Simulation summary

| Compound | Space group | Case | Theory | Result |
|---|---|---|---|---|
| LaSrTe2 | R-3m, rhombohedral | wavelength: 1064, thickness: 10 | DFT-PBEsol | a* (+ red, − green) -4; b* -15; C* 15; solar absorptivity of a planar surface 67 %; daylight transmittance at a film thickness of 10 nm 77 %; photon-energy span of the hyperbolic band 0.00 eV |
| Al5ZnO8 | F-43m, cubic | wavelength: 633, thickness: 10 | DFT-PBEsol | a* (+ red, − green) 3; b* -18; C* 18; solar absorptivity of a planar surface 65 %; daylight transmittance at a film thickness of 10 nm 96 %; photon-energy span of the hyperbolic band 0.00 eV |
| Bi2K5Sb2 | C2/m, monoclinic | wavelength: 633, thickness: 10 | DFT-r2SCAN | a* (+ red, − green) 3; b* -6; C* 6; solar absorptivity of a planar surface 74 %; daylight transmittance at a film thickness of 10 nm 53 %; photon-energy span of the hyperbolic band 0.22 eV |
| aluminum diboride (AlB2) | P6/mmm, hexagonal | wavelength: 215, thickness: 10 | DFT-r2SCAN | a* (+ red, − green) 5; b* 13; C* 14; solar absorptivity of a planar surface 23 %; daylight transmittance at a film thickness of 10 nm 59 %; photon-energy span of the hyperbolic band 0.17 eV |
| La3Ca2N4 | C2/m, monoclinic | wavelength: 633, thickness: 10 | DFT-r2SCAN | a* (+ red, − green) 0.00; b* 3; C* 3; solar absorptivity of a planar surface 75 %; daylight transmittance at a film thickness of 10 nm 57 %; photon-energy span of the hyperbolic band 0.25 eV |
| Nb2KS4 | Imm2, orthorhombic | wavelength: 1240, thickness: 10 | DFT-r2SCAN | a* (+ red, − green) -1; b* -10; C* 10; solar absorptivity of a planar surface 72 %; daylight transmittance at a film thickness of 10 nm 60 %; photon-energy span of the hyperbolic band 0.55 eV |
| Ti3O4 | I4/mmm | wavelength: 633, thickness: 10 | DFT-r2SCAN | a* (+ red, − green) -1; b* 8; C* 8; solar absorptivity of a planar surface 19 %; daylight transmittance at a film thickness of 10 nm 59 %; photon-energy span of the hyperbolic band 0.59 eV |
| Ca4InO5 | I4/m | wavelength: 633, thickness: 10 | DFT-PBEsol | a* (+ red, − green) -1; b* -7; C* 7; solar absorptivity of a planar surface 75 %; daylight transmittance at a film thickness of 10 nm 94 %; photon-energy span of the hyperbolic band 1.32 eV |
| Ca2YSe3 | P-3m1 | wavelength: 633, thickness: 10 | DFT-PBEsol | a* (+ red, − green) -3; b* -19; C* 20; solar absorptivity of a planar surface 65 %; daylight transmittance at a film thickness of 10 nm 91 %; photon-energy span of the hyperbolic band 0.48 eV |
| Ti4O5 | I4/m, tetragonal | wavelength: 633, thickness: 10 | DFT-r2SCAN | a* (+ red, − green) -2; b* 3; C* 3; solar absorptivity of a planar surface 25 %; daylight transmittance at a film thickness of 10 nm 45 %; photon-energy span of the hyperbolic band 0.12 eV |
| Ba4KO5 | Immm, orthorhombic | wavelength: 633, thickness: 10 | DFT-PBEsol | a* (+ red, − green) -2; b* -9; C* 10; solar absorptivity of a planar surface 76 %; daylight transmittance at a film thickness of 10 nm 98 %; photon-energy span of the hyperbolic band 0.42 eV |
| Zn3Sr2Ge | Pmm2, orthorhombic | wavelength: 633, thickness: 10 | DFT-r2SCAN | a* (+ red, − green) -6; b* 17; C* 18; solar absorptivity of a planar surface 46 %; daylight transmittance at a film thickness of 10 nm 43 %; photon-energy span of the hyperbolic band 0.00 eV |
| CaTaN2 | R-3m | wavelength: 633, thickness: 10 | DFT-PBEsol | a* (+ red, − green) 0.00; b* -2; C* 2; solar absorptivity of a planar surface 50 %; daylight transmittance at a film thickness of 10 nm 53 %; photon-energy span of the hyperbolic band 0.41 eV |
| BiY2O2 | I4/mmm, tetragonal | wavelength: 633, thickness: 10 | DFT-PBEsol | a* (+ red, − green) 39; b* -8; C* 40; solar absorptivity of a planar surface 48 %; daylight transmittance at a film thickness of 10 nm 88 %; photon-energy span of the hyperbolic band 1.75 eV |
| Hf3C2O | C2/m, monoclinic | - | r2SCAN+rVV10 | a* (+ red, − green) 12; b* 25; smallest eigenvalue of the plasma frequency tensor 4.90 eV; ratio of the two largest principal plasma energies (smaller/larger) 0.99; solar absorptivity of a planar surface 40 %; daylight transmittance at a film thickness of 10 nm 57 % |